Calculations on AuNi$_2$Si [I4/mcm] with GGA-PBEsol yield a Debye temperature derived from elastic moduli of 326.3 K.

Calculations on In$_2$PdNi [P4/mmm] with AM05 yield a Debye temperature derived from elastic moduli of 261.1 K.

Calculations on KRhTe$_2$ [P-3m1] with GGA-PBEsol yield a Debye temperature derived from elastic moduli of 226.0 K.

With vdW-DF2, we obtain for Li2ZnSiS4 [I-42m] a Debye temperature derived from elastic moduli of 382.6 K.